{"formula": "Mo1 O5 Sr2", "sg": "P1", "xc": "r2SCAN", "highest electromechanical coupling k² in the thickness-shear mode [%]": 1.6, "thin-film piezo coefficient e31f (max.) [C m⁻²]": 0.20, "maximum piezoelectric energy-harvesting figure of merit (FOM) [GPa]": 0.48}
{"formula": "Mg1 P4 Si2 Sr1", "sg": "I-4", "xc": "r2SCAN", "highest electromechanical coupling k² in the thickness-shear mode [%]": 13.3, "thin-film piezo coefficient e31f (max.) [C m⁻²]": 1.37, "maximum piezoelectric energy-harvesting figure of merit (FOM) [GPa]": 12.8}
{"formula": "Ba1 O6 Ru1 Te1", "sg": "P312", "xc": "r²SCAN and HSE06", "highest electromechanical coupling k² in the thickness-shear mode [%]": 0.7, "thin-film piezo coefficient e31f (max.) [C m⁻²]": 0.28, "maximum piezoelectric energy-harvesting figure of merit (FOM) [GPa]": 0.73}
{"formula": "Be1 S4 Zn3", "sg": "I-42m", "xc": "r2SCAN", "highest electromechanical coupling k² in the thickness-shear mode [%]": 0.1, "thin-film piezo coefficient e31f (max.) [C m⁻²]": 0.07, "maximum piezoelectric energy-harvesting figure of merit (FOM) [GPa]": 0.1}
{"formula": "tantalum mononitride (TaN)", "sg": "I41md", "xc": "r2SCAN", "highest electromechanical coupling k² in the thickness-shear mode [%]": 1.1, "thin-film piezo coefficient e31f (max.) [C m⁻²]": 0.88, "maximum piezoelectric energy-harvesting figure of merit (FOM) [GPa]": 4.5}
{"formula": "tungsten(IV) selenide (WSe2)", "sg": "P-6m2", "xc": "r²SCAN+rVV10 and r²SCAN", "highest electromechanical coupling k² in the thickness-shear mode [%]": 0.3, "thin-film piezo coefficient e31f (max.) [C m⁻²]": 0.21, "maximum piezoelectric energy-harvesting figure of merit (FOM) [GPa]": 0.34}
{"formula": "As1 F1 O1", "sg": "P21", "xc": "r²SCAN+rVV10 and r²SCAN", "highest electromechanical coupling k² in the thickness-shear mode [%]": 10.9, "thin-film piezo coefficient e31f (max.) [C m⁻²]": 0.23, "maximum piezoelectric energy-harvesting figure of merit (FOM) [GPa]": 0.81}
{"formula": "Nowotny–Juza LiMgAs", "xc": "r2SCAN", "highest electromechanical coupling k² in the thickness-shear mode [%]": 0.2, "thin-film piezo coefficient e31f (max.) [C m⁻²]": 0.09, "maximum piezoelectric energy-harvesting figure of merit (FOM) [GPa]": 0.08}